Calculated properties

With DFT-r2SCAN, we obtain for In solute in hexagonal tantalum nitride (space group P-62m) (chemical potentials bounded by the elemental phases or spontaneous vacancy formation, competing compounds not considered) (remark: this method missed its lab check; may not be converged with the cell's size; this route is in doubt) an equilibrium activation energy of diffusion by Ta vacancies, from its most stable site (Ta-rich) of 7.35 eV and an equilibrium activation energy of diffusion by Ta vacancies, from its most stable site (N-rich) of 4.65 eV.